{"compound": "Ag5Cu", "space_group": "P4/mmm", "system": "(110) surface, 8.1 Å film", "method": "HISS", "remark": "doubtful", "DOS near EF (about ±0.2 eV) [states/eV per atom]": 0.233}
{"compound": "Nb3AsS6", "space_group": "P21/m", "method": "DFT (r2SCAN)", "formation enthalpy [eV per atom]": -0.86}
{"compound": "trigonal Co2Cu2In3Sb3(11-20) surface", "space_group": "P3m1", "system": "6.2 Å thick film", "method": "BEEF-vdW", "remark": "doubtful: it includes the strain energy of another functional's geometry", "surface energy [J/m2]": 0.66}
{"compound": "Ca2Hf2Ge2O9Cl", "space_group": "P1", "system": "close pair", "method": "DFT (r2SCAN)", "remark": "doubtful: the cells may differ in a second way, such as a distortion that only some of them made, so their differences needn't come from the stated change", "defect–defect interaction energy (negative if attractive) [eV]": -3.299}
{"compound": "orthorhombic Ni2SrZn3", "space_group": "Cmcm", "method": "PBEsol+DMFT", "largest paramagnetic-state d-shell local moment at long times [μ_B]": 0.043, "highest instantaneous on-site magnetic moment of the d electrons [μ_B]": 0.905, "mass enhancement m*/m": 1.139}
{"compound": "hexagonal InNi3Sn2", "space_group": "P6/mmm", "system": "Ga substitutional on In, 1/6 substitution", "method": "BEEF-vdW", "substitution energy E_sub [eV]": -0.10}
{"compound": "monoclinic CdHg2Te3", "space_group": "Cc", "method": "CAM-B3LYP", "computed widest gap in the density of states around EF [eV]": 2.479, "computed gap between the highest occupied and lowest unoccupied levels [eV]": 2.479}
{"compound": "tetragonal InRu2Ta(110) surface", "space_group": "P4/mmm", "system": "6.7 Å thick film", "method": "hybrid DFT (HSE06)", "work function φ [eV]": 4.75}
{"compound": "rhombohedral CRhV2", "space_group": "R3m", "method": "MACE-MPA-0 (machine-learned potential)", "volume per atom [Å3/atom]": 11.9}
{"compound": "orthorhombic ordered MnCl0.5I2.5", "space_group": "Amm2", "method": "r2SCAN+rVV10", "DOS near EF (about ±0.4 eV) [states/eV per atom]": 0.648, "spin polarisation of the electronic states near the Fermi level [%]": 80.35, "maximum local spin moment [μ_B]": 4.051}
{"compound": "orthorhombic ordered Si0.5Ge0.5", "space_group": "Pmm2", "system": "neutral Si vacancy (site 4 of 5), germanium-rich, 64 atoms/cell", "method": "PET-OMAD-S (machine-learned potential)", "remark": "doubtful: a label or description may not fit the structure that was computed", "defect formation energy [eV]": 2.57}
{"compound": "Mo4S5Se2Te", "system": "two-dimensional crystal", "method": "sX-LDA", "computed energy band gap [eV]": 1.78}
{"compound": "trigonal As3BIn2", "space_group": "P3m1", "system": "Cd substitutional on In (site 4 of 4), 1/16 substitution", "method": "DFT (r2SCAN)", "remark": "doubtful", "substitution energy E_sub [eV]": 0.60}
{"compound": "trigonal S3SeSn4Te4", "space_group": "P3m1", "system": "Al substitutional on Sn (site 1 of 4), 1/12 substitution", "method": "r2SCAN+D3(BJ)", "a [angstrom]": 3.865, "c-axis lattice parameter [angstrom]": 25.53, "average nearest-neighbor distance at the 6-coordinate dopant site [angstrom]": 2.659, "relative variation of the volume per atom [%]": -1.264}
{"compound": "trigonal Hf2SSe5Ti", "space_group": "P3m1", "system": "Cl substitutional on S, 1/4 substitution", "method": "r2SCAN+D3(BJ)", "computed gap between the highest occupied and lowest unoccupied levels [eV]": 0.000}
{"compound": "cubic CoMnRhSi", "space_group": "F-43m", "method": "MACE-MPA-0 (machine-learned potential)", "bulk modulus B [GPa]": 206}